[GGA-PBEsol] Mn2Fe3Co2 (I4mm) (remark: doubtful): average DOS within approximately ±0.2 eV of the Fermi level = 1.199 states/eV per atom, spin polarization ratio near the Fermi energy = -25.17 %, largest atomic spin magnetic moment = 2.254 μ_B